Calculated properties

Formula	System	Functional	Remark	Result
cyclo[CH2CH2CHCHCH2CHCHCH]_ad + O_ad → cyclo[CCH2CH2CHCHCH2CHCH]_ad + OH_ad on the (211) surface of Rh	-	r2SCAN+rVV10//rev-vdW-DF2	not checked against measurements; the slab's lower magnetic state isn't used	reaction energy with each species adsorbed separately -0.45 eV
the reaction Mo(CH2CHCH2)* → Mo(CH2CHCH)* + H* on Mo(110)	-	r2SCAN+rVV10//rev-vdW-DF2	this method puts whole depositions too far uphill	reaction energy with each species adsorbed separately -0.29 eV
decomposition step of surface-bound cyclic C(CH2CH3)CH2CH2CH2CH2 to cyclic C(CH2CH3)CH2CH2CH2CH plus adsorbed H on Ru(0001)	-	rev-vdW-DF2	not checked against measurements	reaction energy with each species adsorbed separately -0.80 eV
clean tungsten (110) surface	reaction HfCp2Me2 → Hf(C5H5)2Me* + Me* (HfCp2Me2 = bis(cyclopentadienyl)dimethylhafnium) at a full inhibitor layer of aniline (bound by aniline → C6H6N* + ½ H2; 2.0 per nm²), 1.48 nm² cell	rev-vdW-DF2//r2SCAN+rVV10	not checked against measurements	ΔEr for forming the adsorbed products from the non-interacting reactants 0.19 eV
amorphous SiO2 film surface with an areal OH density of 4.1/nm²	reaction O-H* + Hf(MeCp)2Me(OMe) → O-Hf(MeCp)2Me* + MeOH (Hf(MeCp)2Me(OMe) = methoxo(methyl)bis(methylcyclopentadienyl)hafnium) at a full inhibitor layer of butylphosphonic acid (bound by BuPO3H2 + OH* → PC4H10O3* + H2O; 3.4 per nm²), less one molecule per cell,, 1.45 nm² cell	rev-vdW-DF2//r2SCAN+rVV10	not checked against measurements; a spectator ligand has slipped on or left its metal; one patch of a glass that a learned potential made; the separated products may be too high; the slab has a lower form	energy of the separated products relative to the separated reactants 1.01 eV
CHC(CF3)O* + O* → CC(CF3)O* + OH* step on the (111) surface of Ir	-	optB88-vdW//rev-vdW-DF2	not checked against measurements	reaction energy with each species adsorbed separately 0.44 eV
elementary step CHCC* → CHC* + C* on Al3Sc(111) with mixed Al/Sc termination	-	rev-vdW-DF2	not checked against measurements; an adsorbed atom has sunk below the surface	reaction energy with each species adsorbed separately 0.09 eV
the reaction cyclo[C(O)CCHCHCHCHCHCH]* → cyclo[C(O)CCCHCHCHCHCH]* + H* on Cu(111)	-	r2SCAN+rVV10//rev-vdW-DF2	not checked against measurements	reaction energy with each species adsorbed separately 0.61 eV
P-doped silica glass (PSG, atomic P/Si = 1/8, Si32P4O74 supercell)	reaction P-O + HF → P-F + H-O of one molecule with one P-O bond, mean over 3 typical bonds	PBE0-D3(BJ) on r2SCAN+rVV10 geometries	the same calculation in r2SCAN+rVV10 missed its lab check on reaction energies; the glass is a bond-switching model	energy of the product minus that of the free molecule plus the empty glass 0.00 eV
β-Si3N4(0001) surface with 6.0 NH2/nm² and 6.0 NH/nm²	reaction N-H* + N-SiH2(NHtBu)* → (N)2SiH2* + tBuNH2 (later ligand exchange; following N-H* + SiH2(NHtBu)2 → N-SiH2(NHtBu)* + tBuNH2; the grafted Si is bonded to one NH of the surface), 1.50 nm² cell	r2SCAN+rVV10	not checked against measurements	reaction energy ΔEr to the isolated products 0.66 eV; ΔEr to the adsorbed product state, prior to desorption 0.35 eV; desorption energy of the gas-phase product 0.30 eV
decomposition of adsorbed Ru(CH3NC(CH3)NCH2) to an adsorbed Ru atom and adsorbed CH3NC(CH3)NCH2 on the Al-terminated (100) surface of RuAl	-	optB88-vdW//rev-vdW-DF2	this method puts whole depositions too far uphill	reaction energy with each species adsorbed separately 0.00 eV
amorphous HfO2 film surface with an areal OH density of 6.7/nm²	reaction O-H* + Hf(NMe2)4 → O-Hf(NMe2)3* + HNMe2 (Hf(NMe2)4 = tetrakis(dimethylamido)hafnium) at a full inhibitor layer of trichloro(propyl)silane (bound by Si(nPr)Cl3 + H* → SiC3H7Cl2* + HCl; 2.5 per nm²), 1.19 nm² cell	rev-vdW-DF2//r2SCAN+rVV10	not checked against measurements; a surface atom is drawn up, over an unknown barrier; one patch of a glass that a learned potential made; other bonds change too	ΔEr for forming the adsorbed products from the non-interacting reactants -0.34 eV